formula	space group	case	method	remark	result
FeCoC2O6	R-3	-2.4% biaxial strain in the (0001) plane	DFT-PBEsol	-	density of states within about 0.2 eV of the Fermi energy 0.778 states/eV per atom; electron spin polarization in an energy window around EF -99.96 %; highest spin moment of any atom 3.437 μB
Bi₂O₆PbSn	R32, rhombohedral	at 6 GPa	DFT (r2SCAN)	-	average volume per atom 15.7 Å³ per atom
In₄SSe₃	P3m1, trigonal	-	PBE+D3(BJ)	-	average volume per atom 28.6 Å³ per atom
NbSi₄TaV₂	Pmmm, orthorhombic	at 8 GPa	DFT-PBEsol	-	cell parameter a 3.308 Å; b 4.343 Å; unit-cell edge length c 7.526 Å; density ρ 7.496 g/cm³; average nearest-neighbour interatomic distance 2.482 Å; smallest first-neighbour distance of vanadium 2.457 Å
TiSiO₄ (titanium orthosilicate)	F4̄3m, cubic	-	SevenNet-0+D3(BJ) (machine-learned potential)	-	average volume per atom 20.7 Å³ per atom
AgAlCo₂	P6̄m2, hexagonal	-	MS2	-	net magnetization 0.72 Bohr magnetons per atom
ScTaO₄ (scandium orthotantalate)	Cmmm, orthorhombic	-	MACE-MPA-0+D3(BJ) (machine-learned potential)	without LO-TO splitting	maximum zone-center phonon frequency (no LO-TO splitting) 793 1/cm
Sn5Si6	C2/c	at 4 GPa	DFT-PBEsol	-	cell parameter a 8.901 Å; b 8.557 Å; unit-cell edge length c 11.79 Å; density ρ 5.696 g/cm³; average nearest-neighbour interatomic distance 2.554 Å; smallest first-neighbour distance of tin 2.700 Å
La3LuO6	R-3	-	WC	doubtful	directionally averaged hole effective mass (harmonic mean) 2.239 m0
Br₂CuFV	P2/m, monoclinic	-	DFT (LDA)	-	net magnetization 0.60 Bohr magnetons per atom
Ca₆MgTl	R3̄m, rhombohedral	-1.5% biaxial strain in the (0001) plane	SevenNet-l3i5 (machine-learned potential)	-	average volume per atom 34.0 Å³ per atom
BaMgO₆Ti₂	Pmm2, orthorhombic	-	rSCAN	doubtful	directionally averaged hole effective mass (harmonic mean) 1.605 m0